Computed values

Formula	Symmetry	System	Method	Remark	Result
cubic Ta4CN3	Pm-3m	-	GGA-PBEsol	-	electronic DOS in a window of about ±0.2 eV centered on the Fermi energy 0.419 states/eV per atom
LiAu2	P-3m1	+3.6% biaxial strain in the (0001) plane, other dimensions held	rSCAN	-	electronic DOS in a window of about ±0.2 eV centered on the Fermi energy 0.245 states/eV per atom; average band velocity magnitude at E_F 12.23 10⁵ m/s
cubic intermetallic In2Cu	Fm-3m	P = 20 GPa, initial symmetry Fm-3m	GGA-PBEsol	-	electronic DOS in a window of about ±0.2 eV centered on the Fermi energy 0.262 states/eV per atom; average band velocity magnitude at E_F 13.43 10⁵ m/s
tetragonal intermetallic MnCoNi4Al4	P4mm	-	DFT-LDA	-	electronic DOS in a window of about ±0.2 eV centered on the Fermi energy 0.511 states/eV per atom; near-E_F spin polarization 9.29 %; max. atomic spin moment m_s 3.052 μB
rhombohedral Fe3SO6	R3	-	GGA-PBEsol	-	electronic DOS in a window of about ±0.2 eV centered on the Fermi energy 0.727 states/eV per atom; near-E_F spin polarization -74.62 %; max. atomic spin moment m_s 3.547 μB
hexagonal indium vanadium telluride InVTe4	P-6m2	-	r2SCAN+rVV10	doubtful	electronic DOS in a window of about ±0.2 eV centered on the Fermi energy 0.836 states/eV per atom
cubic ordered Sr0.5Ca0.5	Pm-3m	-	r²SCAN	-	electronic DOS in a window of about ±0.2 eV centered on the Fermi energy 1.628 states/eV per atom; average band velocity magnitude at E_F 3.069 10⁵ m/s; structural energy difference relative to the Pmma form 12.18 meV/atom
orthorhombic BP2N	Pmm2	-	GGA-PBEsol	-	electronic DOS in a window of about ±0.2 eV centered on the Fermi energy 0.201 states/eV per atom; average band velocity magnitude at E_F 6.330 10⁵ m/s
CoNi3Si4	Pm	-	GGA-PBEsol	-	electronic DOS in a window of about ±0.2 eV centered on the Fermi energy 0.261 states/eV per atom
trigonal hafnium niobium nitride Hf2NbN3	P-3m1	uniaxial strain ∥ [0001]: +3%	GGA-PBEsol	-	electronic DOS in a window of about ±0.2 eV centered on the Fermi energy 0.327 states/eV per atom; σ (uniaxial, tension positive) 9.683 GPa
trigonal WZrSe3Te	P3m1	-	GGA-PBEsol	-	electronic DOS in a window of about ±0.2 eV centered on the Fermi energy 0.339 states/eV per atom
orthorhombic intermetallic PtAgCuAl	Pmmm	-	PBE+SOC	-	electronic DOS in a window of about ±0.2 eV centered on the Fermi energy 0.371 states/eV per atom; average band velocity magnitude at E_F 6.824 10⁵ m/s
tetragonal bismuth manganese aluminum oxide Bi2MnAlO6	P4/mmm	under 8 GPa	r²SCAN	-	electronic DOS in a window of about ±0.2 eV centered on the Fermi energy 0.106 states/eV per atom; near-E_F spin polarization 39.31 %; max. atomic spin moment m_s 3.498 μB
orthorhombic ordered W0.75Mo0.25C	Amm2	uniaxial strain ∥ [100]: +2.25%	PW91	-	electronic DOS in a window of about ±0.2 eV centered on the Fermi energy 0.173 states/eV per atom
monoclinic NbSi3C2Ge2	Cm	-	GGA-PBE	-	electronic DOS in a window of about ±0.2 eV centered on the Fermi energy 0.190 states/eV per atom
trigonal strontium gallium aluminum silicide SrGaAl2Si	P-3m1	uniaxial strain ∥ [1-100]: -2%	GGA-PBE	-	electronic DOS in a window of about ±0.2 eV centered on the Fermi energy 0.284 states/eV per atom; ΔE vs. the undeformed cell 1.500 meV/atom; σ (uniaxial, tension positive) -1.053 GPa